{"compound": "Ag₂GaSe₃", "space_group": "Cc", "method": "r²SCAN+rVV10", "closest Ga–Se contact distance [Å]": 2.38, "closest Ag–Se contact distance [Å]": 2.56}
{"compound": "Pb₂CdO₂Cl₂", "space_group": "C2/m", "method": "r²SCAN+rVV10", "pressure derivative of the band gap [meV/GPa]": -82.0, "computed volume deformation potential of the band gap aV [eV]": 2.68, "computed derivative of the smallest direct gap with respect to ln V [eV]": 3.15, "bulk modulus [GPa]": 32.7}